r²SCAN run on TiCr2AlC2 (chromium titanium aluminium carbide) [P63/mmc] (remark: doubtful: it includes the strain energy of another functional's geometry) finished: ΔE_f = -0.4 eV atom⁻¹
r²SCAN run on Ni3In2Te2 [C2/m] finished: density ρ = 8.081 g/cm³, average nearest-neighbor distance ⟨d_NN⟩ = 2.545 angstrom, cell length a = 12.29 angstrom, unit-cell parameter b = 3.952 angstrom, lattice parameter c = 6.410 angstrom, lattice angle β of the conventional cell = 119.2 deg
LDA run on CaAuGa3 [I4mm] (remark: doubtful: it includes the strain energy of another functional's geometry) finished: ΔE_f = -0.6 eV atom⁻¹
PET-MAD-S 1.6 (machine-learned potential) run on Ti6CO2 [P-31m] finished: V/N = 12 Å³ per atom
GGA-PBEsol run on HgAsP [R3m] finished: cell length a = 3.398 angstrom, lattice parameter c = 21.31 angstrom, density ρ = 7.165 g/cm³, average nearest-neighbor distance ⟨d_NN⟩ = 2.702 angstrom
rev-vdW-DF2 run on NaCuBi2O2S2 [P-4m2] (remark: doubtful: two programs disagree under rev-vdW-DF2) finished: m_e* = 0.27 m0
PET-OMat-S (machine-learned potential) run on LaRhPdSbAs [P4/nmm] finished: lowest Γ-point phonon frequency excluding acoustic modes (imaginary reported as negative) = 39.85 1/cm
LDA (VWN) run on PuAs [Fm-3m] finished: magnetic moment per atom = 2.5 μB per atom [experiment: saturation moment per atom 0.175 μB]
HSE06+D3(BJ) run on C4H5BrN2O [P-1], pressurized to 2 GPa finished: computed minimum direct band gap = 4.779 eV
GGA-PBEsol run on InGaSc5Sb7 [R3m] (remark: doubtful: the gap is so narrow that the bands may be inverted) finished: m_e* = 0.07 m0
r2SCAN+rVV10 run on TiSn3SSe7 [Pm], -0.8% equibiaxial strain in (001) finished: N(E) within ~0.4 eV of E_F = 0.284 states/eV per atom, energy difference ΔE with respect to the unstrained lattice = 1.190 meV atom⁻¹, avg. in-plane stress (+ = tension) = -0.973 GPa
EAM (force field) run on Fe3Pd8 [C2/m] finished: G_Hill = 55.68 GPa, Hill-averaged Young's modulus = 152.7 GPa, Poisson's ratio (Hill) = 0.371, isotropic aggregate V_P = 4.964 km s⁻¹, shear sound speed (polycrystalline) = 2.246 km s⁻¹, Debye temperature from elastic constants = 313.3 K
GGA-PBEsol run on ordered BaGa0.5Al0.5 [R3m] finished: ΔE_f = -0.3 eV atom⁻¹
HSE run on ordered Sn0.4Ge0.6S0.2Se0.8 [R3m], (10-10) in-plane biaxial strain of +2.4%, no out-of-plane cell relaxation finished: computed energy gap = 0.6 eV
PET-MAD-S 1.6+D3(BJ) (machine-learned potential) run on CI3F [Pnma] finished: V/N = 31 Å³ per atom
PET-OMat-S (machine-learned potential) run on Au2SnBi [P-6m2], ordered, space group P-6m2, 50% unlike pairs finished: incompressibility = 67 GPa
PBEsol+DMFT run on SrNiF4 [Cmcm] finished: largest lasting magnetic moment of any d shell in the paramagnetic regime = 1.926 μ_B, largest instantaneous d-electron local moment = 1.944 μ_B
r2SCAN+D4 run on ordered InTe0.5Se0.25S0.25 [R3m] finished: hole effective mass (harmonic mean over directions) = 0.199 m0
LDA run on ZrRuCoGa [F-43m] finished: N(E) within ~0.2 eV of E_F = 0.147 states/eV per atom, avg. Fermi velocity v_F = 3.410 10⁵ m/s
SevenNet-l3i5 (machine-learned potential) run on X2 phase yttrium oxyorthosilicate, (001) in-plane biaxial strain of +2%, no out-of-plane cell relaxation finished: energy difference ΔE with respect to the unstrained lattice = 9.235 meV atom⁻¹, avg. in-plane stress (+ = tension) = 5.181 GPa
PBEsol+DMFT run on Mn3Cu2Zn3 [Immm] finished: largest lasting magnetic moment of any d shell in the paramagnetic regime = 3.354 μ_B, largest instantaneous d-electron local moment = 3.521 μ_B
GGA-PBEsol run on BaAg2GeSSe3 [Cm], uniaxial strain ε = -1.5% along [100] finished: V/N = 25 Å³ per atom
GGA-PBEsol run on In2B2As3P [Fmm2] finished: N(E) within ~0.2 eV of E_F = 0.047 states/eV per atom
PBEsol+DMFT run on V4CrSe4 [I4/m] finished: largest lasting magnetic moment of any d shell in the paramagnetic regime = 0.186 μ_B, largest instantaneous d-electron local moment = 1.800 μ_B
rev-vdW-DF2 run on Zr2PdS6 [P-1] finished: m_e* = 0.39 m0
HSE run on LiSb3O4Br2 [Amm2], in the unit cell of LiSb3O4Cl2 finished: computed minimum direct band gap = 3.506 eV, G_Hill = 35.24 GPa, Hill-averaged Young's modulus = 90.61 GPa, Poisson's ratio (Hill) = 0.285, isotropic aggregate V_P = 4.427 km s⁻¹, shear sound speed (polycrystalline) = 2.426 km s⁻¹
GGA-PBEsol run on V3Nb3Ge2Si [P-62m], antiferromagnetic order between adjacent (0001) planes finished: magnetic moment per atom = 0.0 μB per atom
r²SCAN run on Fe3Mn2Pt4Au3 [P2/m], on the lattice of Fe3Mn2Pt4Ni3 finished: N(E) within ~0.4 eV of E_F = 0.612 states/eV per atom, DOS spin polarization near E_F = -26.49 %, maximum site-projected spin moment = 3.648 μ_B
mBEEF run on ordered In0.6Al0.4P0.8As0.2 [Imm2] finished: hole effective mass (harmonic mean over directions) = 0.272 m0
HSE run on Sr4SeTe3 [Cmmm], -2.4% uniaxial strain along [100] finished: computed minimum direct band gap = 2.440 eV, hole effective mass (harmonic mean over directions) = 0.387 m0, energy difference ΔE with respect to the unstrained lattice = 3.268 meV atom⁻¹, σ_uniaxial (tensile > 0) = -1.256 GPa
PBEsol+SOC run on La3Mg4Y [P4/mmm], on the lattice of Sr3Mg4Y finished: computed energy gap = 0.0 eV
GGA-PBEsol run on FeCoNi6 [Cmcm], (010) in-plane biaxial strain of +1%, no out-of-plane cell relaxation finished: average nearest-neighbor distance ⟨d_NN⟩ = 2.455 angstrom, minimum first-shell distance around Ni = 2.450 angstrom, maximum first-shell bond length around nickel = 2.514 angstrom